Calculated properties

DFT-HSE06 gives AlPdNiIn (space group F4̄3m) a wavenumber of the lowest-lying optical phonon at the Brillouin zone centre (negative if imaginary) of 116.2 1/cm.

DFT-HSE06 predicts that CaZrCo2 (space group P4/mmm) (remark: doubtful) has a volume per atom of 19.7 Å3/atom.

DFT-HSE06 gives BeMgCd₂Te₄ (space group P4̄2m) (ε_biax = +0.8% in the (001) plane) a calculated minimum vertical band gap of 2.329 eV.

WC predicts that KNa2Au3C6 (space group C2/m) has a hole conductivity effective mass (directional harmonic mean) of 0.795 m_0.

DFT (LDA) gives LaTaNbIr₂ (space group F222) a calculated band gap Eg of 0.00 eV.

DFT-HSE06 predicts that AlInGa4P4Sb2 (space group C2) has a calculated band gap Eg of 1.21 eV.

DFT-PBEsol gives Rb₂LaBiTe₂S₂ (space group P2/m) an electron effective mass of 0.23 m_0.

HISS predicts that PbGe8C (space group R3m) has a calculated band gap Eg of 0.00 eV.

DFT-PBEsol predicts that TiNbCo6 (space group P4/mmm) has a wavenumber of the lowest-lying optical phonon at the Brillouin zone centre (negative if imaginary) of 141.8 1/cm.

DFT-PBEsol predicts that CaAuF₅ (space group P1̄) (ε_biax = -0.5% in the (001) plane) (remark: without LO-TO splitting) has a highest Γ-point phonon frequency of 597 1/cm.

DFT (LDA) gives PtIn₂ (space group Fm3̄m) a formation energy from the elements of -0.45 eV/atom.

r2SCAN+SOC gives Sc₃Pt₂Al (space group Immm) (ε_biax = -1% in the (001) plane) a volume per atom of 18.7 Å3/atom.